{"formula": "amorphous SiO2 presenting 1.4 free OH per nm²", "case": "reaction Si* + 4 CH3SH(g) → Si vacancy holding 4 H + Si(SCH3)4(g) at a top Si atom (originally bonded to 4 O), 1.45 nm² surface cell", "xc": "ωB97M-V//r²SCAN+rVV10", "remark": "r2SCAN+rVV10 missed its lab check on which materials etch; a state may be metastable; another Si also takes a fifth neighbour, which the equation doesn't show; one patch of a glass that a learned potential made; the site is in a strained three-membered ring; the surface is metastable, as it has a lower form", "energy of the overall reaction per atom removed [eV]": -0.63}
{"formula": "monoclinic HfO2", "sg": "P21/c, #14", "case": "tin at the hafnium position paired with silicon at the hafnium position (SnHf–SiHf), charge -1, spin 1/2, about C1 symmetry, nucleus: O with 2 Hf at 2.01 to 2.11 Å and 1 Sn at 2.07 Å, 2.07 Å from the atom with the most spin", "xc": "DD-PBE0 on HSE06 geometries", "remark": "this charge is never the stable one", "isotropic part of the ¹⁷O hyperfine tensor [MHz]": -54.0, "anisotropic part b of the ¹⁷O hyperfine interaction (A∥ = a_iso + 2b) [MHz]": -9.95, "C_Q(¹⁷O) [MHz]": -2.10, "Voronoi spin population of the atom [electrons]": 0.062}
{"formula": "monoclinic (P21/c) Hf0.5Zr0.5O2 with Ba on 6.25% of the cation sites and compensating vacancies on 3.12% of the O sites", "case": "clamped to the polar phase's (001) plane at 0% biaxial strain, in its own lowest orientation, one quasi-random Hf15Zr15Ba2O62 cell", "xc": "DFT-r2SCAN", "remark": "not checked against measurements", "minimum pseudocubic lattice parameter [Å]": 5.051, "median of the three pseudocubic lattice parameters [Å]": 5.313, "largest pseudocubic lattice parameter [Å]": 5.313}
{"formula": "initially bare GaAs(110), after adsorbing 1.5 Br per nm²", "case": "1.35 nm² cell", "xc": "r²SCAN+rVV10", "remark": "from a provisional projection", "mean ICOHP of the intact As–Ga back bonds before modification, for surface As bonded to 1 Br of the added atoms [eV]": -5.25, "final-state average ICOHP of the unbroken back bonds to Ga of surface As atoms having 1 added Br neighbors [eV]": -4.69}
{"formula": "beta-Ga2O3", "sg": "C2/m, #12", "case": "selenium at the oxygen position (SeO), three-coordinated O site next to two octahedral Ga, defect charge +2, Se relaxed away from the ideal site, carrier scattering omitted, defect concentration 1×10²⁰ cm⁻³, average over directions", "xc": "HSE06 (partly with r²SCAN force constants) + T-matrix and Boltzmann transport", "remark": "the same calculation in r2SCAN missed its lab check on dopants that give free carriers; the defect's scattering is probably a little low", "κ_lat at room temperature with boundary scattering (L = 20 nm) [W/m·K]": 4.52, "κ_lat at room temperature with boundary scattering (L = 100 nm) [W/m·K]": 6.66, "κ_lat at room temperature with boundary scattering (L = 1000 nm) [W/m·K]": 9.70}
{"formula": "H-capped diamond(111) (one H on every first-layer C) with adsorbed O3", "case": "intact molecule, surface coverage 1.14 nm^-2", "xc": "RPBE-D3//r²SCAN+rVV10", "remark": "not checked against measurements; the gap nearly closes, so it's sensitive to the cell and method", "adsorption energy E_ads (negative = exothermic) [eV]": -0.60}
{"formula": "Si2N2O", "sg": "Cmc21, #36", "case": "oxygen on the nitrogen site paired with fluorine at the oxygen position (ON–FO), charge +1, spin 1/2, about C1 symmetry, nucleus: Si with 2 N at 1.71 Å and 1 O at 1.86 Å, with the most spin", "xc": "PBEsol on HSE06 geometries", "remark": "this charge is never the stable one; the isotropic part lacks core polarization", "Fermi-contact hyperfine coupling a for silicon-29 [MHz]": -1313, "²⁹Si anisotropic HFCC A_aniso (A∥ = A_iso + 2A_aniso) [MHz]": -52.8}
{"formula": "an extra Y atom in amorphous TaB2", "case": "relaxed from the largest voids, mean over sites", "xc": "PBEsol on r²SCAN geometries", "remark": "not checked against measurements; a learned potential made the glass", "dissolution energy relative to bulk Y [eV]": 0.59}
{"formula": "wurtzite AlN", "sg": "P63mc, #186", "case": "hydrogen interstitial paired with magnesium at the aluminum position (H_i–Mg_Al), charge +1, spin 1/2, about Cs symmetry, nucleus: Al with 4 N at 1.89 Å, 2.9 Å from the atom with the most spin", "xc": "DFT-HSE06", "aluminum-27 nuclear quadrupole coupling eQV_zz/h [MHz]": 0.99, "asymmetry parameter η": 0.42, "Voronoi spin population of the atom [electrons]": -0.004, "PAW-sphere s spin population of the atom [electrons]": 0.001, "PAW-sphere p spin population of the atom [electrons]": -0.001, "d-orbital spin population in the atom's PAW sphere [electrons]": -0.001}
{"formula": "polar Pca2₁ phase of Hf0.5Zr0.5O2 with 3.12 cat.% Zn and compensating vacancies on 1.56% of O sites", "case": "(001) film, 0% biaxial strain, Zr16Hf15ZnO63 SQS cell, homogeneous polarization switching with polar and spacer layers interchanged", "xc": "DFT (LDA)", "remark": "not checked against measurements", "activation barrier for ferroelectric switching [meV per formula unit]": 51.1, "energy of the switched state referenced to the as-built state, dopants staying on the same sites [meV per formula unit]": 19.4, "P_s = ΔP/2 along the c axis [μC cm⁻²]": 52.8}
{"formula": "ZrHfO4", "sg": "P-1, #2", "case": "potassium at the zirconium position (KZr), ordered alloy, elemental reference states for all atomic chemical potentials", "xc": "rev-vdW-DF2 with HSE06 band edges", "remark": "not checked against measurements", "ΔH_f (E_F = E_VBM + E_g/2) [eV]": 8.52, "equilibrium charge state for a mid-gap Fermi level [e]": -3}
{"formula": "amorphous In-Zn oxide (In:Zn = 2:1)", "case": "O atom (bonded to 1 In and 2 Zn; 3.84 Å from the defect) at interstitial H (charge +1; as a hydroxyl; nearest metals In at 2.6 Å, In at 2.7 Å, In at 3.0 Å, In at 3.1 Å and In at 3.1 Å)", "xc": "DFT-r2SCAN", "remark": "such values missed their lab check; a learned potential made the glass; includes a lasting rearrangement of the glass", "electric quadrupole coupling constant C_Q of the O-17 nucleus [MHz]": 1.79, "electric field gradient asymmetry parameter": 0.67}
{"formula": "layered hexagonal (held flat) AlN with Mg on 25% of the cation sites and Hf on 25% of the cation sites, with the dopants filling whole columns along c", "case": "unstrained Al24Mg12Hf12N48 supercell", "xc": "DFT-r2SCAN", "remark": "the same calculation in HSE06 missed its lab check", "computed band gap (counting any defect levels) [eV]": 2.28}
{"formula": "Ru substituting for Al at the Σ5 (310)[001] symmetric tilt grain boundary in θ-CuAl2", "case": "solute concentration per unit boundary area: 1.1 nm⁻²", "xc": "DFT-PBEsol", "remark": "not checked against measurements; may include another fault beside the boundary", "ΔE_seg, most stable site, referenced to the like site in bulk CuAl2 (negative for binding) [eV]": -0.71}
{"formula": "atomic B on the Co/Si-terminated CoSi2(110) surface", "case": "1.2 B atoms/nm², most stable site", "xc": "BEEF-vdW on rescaled rev-vdW-DF2 geometries", "remark": "the same calculation in rev-vdW-DF2 missed its lab check on pure metals", "B chemisorption energy (gas ref. BH3 − 3/2 H2, exothermic negative) [eV]": -0.07}
{"formula": "hafnon (HfSiO4)", "case": "oxygen-vacancy-assisted migration of oxygen-site sulfur, path: the lowest for long-range travel, charge 0", "xc": "DD-r²SCAN", "remark": "not checked against measurements", "migration energy [eV]": 4.36, "activation volume for migration (positive when the barrier increases with pressure) [Å^3]": 3.5, "dE_m/dε for in-plane biaxial strain, (001) plane (ε > 0 in tension) [meV/%]": -162, "(∂E_m/∂ε)_min over orientations, uniaxial stress along [100], tension positive [meV/%]": -267, "maximum strain derivative of the migration barrier over orientations, uniaxial stress along [100] (tensile strain positive) [meV/%]": 114}
{"formula": "a-Ta2O5 (4.7 OH/nm²)", "case": "C atom (in C2H3O2; bonded to 2 O and C) of reacted acetic acid (split into C2H3O2 (on Ta) and H (on O)), adsorption density 0.79 nm⁻²", "xc": "r²SCAN+rVV10", "remark": "one small patch, and a learned potential made the glass; the surface is metastable, as it has a lower form; other products may be lower", "shortest C-O bond distance [Å]": 1.23, "largest bonded C–O distance [Å]": 1.30, "interatomic distance between bonded C atoms [Å]": 1.50, "height relative to the topmost heavy atom of the surface before adsorption [Å]": -0.8}
{"formula": "non-crystalline In–Ga–Zn oxide with [In]:[Ga]:[Zn] = 1:4:1", "case": "O atom (bonded to 1 In and 2 Ga; 3.87 Å from the defect) at an O vacancy (charge +2; the missing O was bonded to 3 Ga; nearest metals Ga at 2.4 Å, Ga at 2.7 Å, Ga at 2.9 Å, Ga at 3.3 Å and Ga at 3.5 Å)", "xc": "DFT-r2SCAN", "remark": "not checked against measurements; a learned potential made the glass; without the cell's charged background, about 0.2 eV higher per unit of positive charge; with the core hole its sign may differ", "initial-state ΔBE(O 1s) vs. the O mean in the defect-free film [eV]": -0.30, "initial-state chemical shift of the O 1s XPS binding energy from the same atom's defect-free value [eV]": -0.04}
{"formula": "Sn-substituted InSb (F-43m, 3.12% Sn occupancy on the In site, 4.5×10²⁰ cm⁻³)", "case": "periodic doping, neutral charge state, lattice vectors held at pristine r2SCAN+rVV10 values, SOC off", "xc": "HSE06 on r²SCAN geometries", "remark": "this method missed its lab check", "computed shift in bandgap energy from the undoped to the doped crystal (host-like band edges) [eV]": -0.083}
{"formula": "CoSi", "sg": "P213", "case": "free-standing 0.76 nm thick (111) film, 12 atomic layers, unlike faces with the top one Co-terminated and cut 0.71 Å above the next Si layer, with 3 Cl atoms/nm² adsorbed in an ordered layer on the top face, 300 K, current along [10-1], by projection on atomic spheres", "xc": "DFT-r2SCAN", "remark": "magnetic here, unlike the bulk, perhaps spuriously; functionals differ widely on its moments", "layer-resolved ballistic conductance fraction (layer 12 from the top, Si plane) [%]": 1.7}
{"formula": "wurtzite AlN with Mg on 6.25% of the cation sites and W on 2.08% of the cation sites", "case": "stress-free, one quasi-random Al44Mg3WN48 cell, uniform polarization reversal through the layered hexagonal structure", "xc": "HSE06 on r²SCAN+rVV10 geometries", "computed band gap (at the transition state) [eV]": 2.04}
{"formula": "alpha-Al2O3", "case": "lanthanum at the aluminum position paired with calcium at the aluminum position (LaAl–CaAl), charge 0, spin 1/2, about C1 symmetry, nucleus: Ca with 6 O at 2.03 to 2.47 Å, part of the defect, 2.47 Å from the atom with the most spin", "xc": "DFT-HSE06", "calcium-43 NQCC [MHz]": -6.10, "asymmetry parameter η": 0.46, "Voronoi spin population of the atom [electrons]": -0.004, "PAW-sphere s spin population of the atom [electrons]": -0.002, "d-orbital spin population in the atom's PAW sphere [electrons]": -0.004}
{"formula": "AlH2(Me-amd) adsorbed on Al-terminated NiAl(100)", "case": "Me-amd: N,N'-dimethylacetamidinate", "xc": "rev-vdW-DF2", "remark": "this method missed its lab check on binding energies", "adsorption Gibbs free energy ΔG_ads(T, p) at T = 200 °C and p = 10 Pa, harmonic approximation [eV]": -2.02, "adsorption Gibbs free energy ΔG_ads(T, p) at T = 300 °C and p = 10 Pa, harmonic approximation [eV]": -1.67, "adsorption Gibbs free energy ΔG_ads(T, p) at T = 400 °C and p = 10 Pa, harmonic approximation [eV]": -1.32}
{"formula": "six-coordinate site of α-AlF3(01-12)", "case": "reaction Al* + 3 F* + 2 HCl(g) → Al vacancy + AlFCl2(g) + 2 HF(g) at a top Al atom (originally bonded to 6 F), 1.92 nm² surface cell", "xc": "r²SCAN+rVV10", "remark": "this method missed its lab check on which materials etch", "energy of the overall reaction per atom removed [eV]": 6.20}